DFT results

Within SevenNet-l3i5 (machine-learned potential), orthorhombic ordered Mg0.5Zn0.5GaAlO4 in Imm2 ((001)-plane biaxial strain: -1.5%) is found to have an energy relative to the unstrained cell of 3.257 meV/atom and a mean in-plane stress, positive in tension of -3.447 GPa.
Within MACE-MPA-0 (machine-learned potential), trigonal CeAg2N2 in P-3m1 ((0001)-plane biaxial strain: +1.2%) is found to have an energy relative to the unstrained cell of 2.426 meV/atom and a mean in-plane stress, positive in tension of 2.000 GPa.
rhombohedral CuCo7Nb3Ti in R3m (under uniaxial strain of -4.5% in the [11-20] direction) was studied in MACE-MPA-0 (machine-learned potential), where its energy relative to the unstrained cell equals 18.04 meV/atom and its uniaxial stress, positive in tension equals -10.18 GPa.
Within PET-OMat-S (machine-learned potential), orthorhombic ordered Hf0.5Ti0.5GeO4 in Imm2 ((001)-plane biaxial strain: -0.75%) is found to have an energy relative to the unstrained cell of 1.214 meV/atom and a mean in-plane stress, positive in tension of -2.437 GPa.
orthorhombic C4H10N2O4 in Pccn ((010)-plane biaxial strain: -2%) was studied in r2SCAN+D3(BJ), where its energy relative to the unstrained cell equals 0.625 meV/atom and its mean in-plane stress, positive in tension equals -0.624 GPa.
Within Stillinger-Weber (force field), trigonal Zn5HgS5Se in P3m1 (under uniaxial strain of -0.8% in the [0001] direction) is found to have an energy relative to the unstrained cell of 0.386 meV/atom and a uniaxial stress, positive in tension of -0.737 GPa.
Within PET-OMat-S (machine-learned potential), tetragonal CoGe2 in P42/mnm ((001)-plane biaxial strain: +3%) is found to have an energy relative to the unstrained cell of 17.70 meV/atom and a mean in-plane stress, positive in tension of 5.212 GPa.
tetragonal ULi4O5 in I4/m ((001)-plane biaxial strain: +2.25%) was studied in r2SCAN, where its energy relative to the unstrained cell equals 4.501 meV/atom and its mean in-plane stress, positive in tension equals 3.009 GPa.
Within PET-OMAD-S (machine-learned potential), tetragonal TaAs in I41md (strained +1.8% in shear between [110] and [001]) is found to have an energy relative to the unstrained cell of 1.534 meV/atom and a shear stress of 1.594 GPa.
Mo2Ag3Co3 in Amm2 (+1.5% uniaxial strain along [010]) was studied in EAM (force field), where its energy relative to the unstrained cell equals 1.258 meV/atom and its uniaxial stress, positive in tension equals 1.752 GPa.
Within EAM (force field), monoclinic Cu7Ni3 in C2/m (under biaxial strain of +3% in the (010) plane, other dimensions fixed) is found to have an energy relative to the unstrained cell of 19.55 meV/atom and a mean in-plane stress, positive in tension of 8.402 GPa.
tetragonal NiCaN in P4/mmm (under uniaxial strain of -1.6% in the [001] direction) was studied in MACE-MPA-0 (machine-learned potential), where its energy relative to the unstrained cell equals 5.867 meV/atom and its uniaxial stress, positive in tension equals -8.126 GPa.
Within rev-vdW-DF2, In6TeSe2S3 in P3m1 (-1% uniaxial strain along [11-20]) is found to have an energy relative to the unstrained cell of 0.518 meV/atom and a uniaxial stress, positive in tension of -0.548 GPa.
Within GFN1-xTB (tight binding), cubic Si in Ia-3 (under uniaxial strain of +1.5% in the [110] direction) is found to have an energy relative to the unstrained cell of 1.440 meV/atom and a uniaxial stress, positive in tension of 1.514 GPa.
Within MACE-MPA-0 (machine-learned potential), orthorhombic Pt4TiZr2Si4 in Immm (under uniaxial strain of -2.4% in the [010] direction) is found to have an energy relative to the unstrained cell of 6.651 meV/atom and a uniaxial stress, positive in tension of -5.570 GPa.
Within PBEsol, rhombohedral Ti2YLiO6 in R3 (under uniaxial strain of +1% in the [11-20] direction) is found to have an energy relative to the unstrained cell of 0.513 meV/atom and a uniaxial stress, positive in tension of 1.661 GPa.
η-Sn4Au in Ccce (strained +3% in shear between [010] and [001]) was studied in PBEsol (remark: doubtful), where its energy relative to the unstrained cell equals 0.349 meV/atom.
Ca3PdGa3Ge2 in P-62m (+3% biaxial strain in the (0001) plane) was studied in PET-OMAD-S (machine-learned potential), where its energy relative to the unstrained cell equals 11.21 meV/atom and its mean in-plane stress, positive in tension equals 2.695 GPa.
Within GFN1-xTB (tight binding), orthorhombic InB3N4 in Amm2 (under biaxial strain of +1.5% in the (010) plane, other dimensions fixed) (remark: doubtful: it relaxed to a cell whose proportions differ from the given one's by over 8%) is found to have an energy relative to the unstrained cell of 8.162 meV/atom and a mean in-plane stress, positive in tension of 7.019 GPa.
Within r2SCAN+D3(BJ)-ATM, rhombohedral ScY3O6 in R3 (under uniaxial strain of +1.6% in the [0001] direction) is found to have an energy relative to the unstrained cell of 1.593 meV/atom and a uniaxial stress, positive in tension of 2.351 GPa.
Within PET-OMat-S (machine-learned potential), Co5In2Ni in R3m (-1% biaxial strain in the (10-10) plane) is found to have an energy relative to the unstrained cell of 1.435 meV/atom and a mean in-plane stress, positive in tension of -1.643 GPa.
hexagonal Al3Ti4 in P6/mmm (under uniaxial strain of -1% in the [11-20] direction) was studied in SevenNet-0 (machine-learned potential), where its energy relative to the unstrained cell equals 0.504 meV/atom and its uniaxial stress, positive in tension equals -0.971 GPa.
brownmillerite Sr2In2O5 in Ima2 (+1.6% biaxial strain in the (100) plane) was studied in r2SCAN, where its energy relative to the unstrained cell equals 3.750 meV/atom and its mean in-plane stress, positive in tension equals 2.542 GPa.
monoclinic MoWY2Ge2C in Cm (uniaxially strained by +3% along [001], zero transverse strain) was studied in PBEsol, where its energy relative to the unstrained cell equals 9.532 meV/atom and its uniaxial stress, positive in tension equals 5.951 GPa.
Within r2SCAN, CaV2O6 in C2/m (+1.2% biaxial strain in the (001) plane) is found to have an energy relative to the unstrained cell of 0.964 meV/atom and a mean in-plane stress, positive in tension of 1.059 GPa.
Within r2SCAN, tetragonal AgAu8 in I4/mmm (under uniaxial strain of +1% in the [110] direction) (remark: doubtful: the k-mesh, or the interpolation on it, may be too coarse) is found to have an energy relative to the unstrained cell of 0.745 meV/atom and a uniaxial stress, positive in tension of 1.354 GPa.
Within MACE-MPA-0 (machine-learned potential), orthorhombic NiCo2Zr2 in Immm ((001)-plane biaxial strain: -1.6%) is found to have an energy relative to the unstrained cell of 6.544 meV/atom and a mean in-plane stress, positive in tension of -4.383 GPa.
Ag2CdGeTe4 in I-42m (-1.5% uniaxial strain along [100]) was studied in PBEsol, where its energy relative to the unstrained cell equals 0.503 meV/atom and its uniaxial stress, positive in tension equals -0.347 GPa.
Within rev-vdW-DF2, BiN2F5 in Immm (+3% biaxial strain in the (100) plane) is found to have an energy relative to the unstrained cell of -0.734 meV/atom and a mean in-plane stress, positive in tension of 0.406 GPa.
Within SevenNet-l3i5 (machine-learned potential), cubic GaCo3 in Pm-3m (under biaxial strain of +2% in the (001) plane, other dimensions fixed) is found to have an energy relative to the unstrained cell of 8.470 meV/atom and a mean in-plane stress, positive in tension of 5.613 GPa.
Within Tersoff (force field), wurtzite BeO in P63mc (under uniaxial strain of -3.6% in the [1-100] direction) is found to have an energy relative to the unstrained cell of 13.43 meV/atom and a uniaxial stress, positive in tension of -16.10 GPa.
orthorhombic RhV in Cmmm (under uniaxial strain of -0.75% in the [010] direction) was studied in MACE-MPA-0 (machine-learned potential), where its energy relative to the unstrained cell equals 0.508 meV/atom and its uniaxial stress, positive in tension equals -1.602 GPa.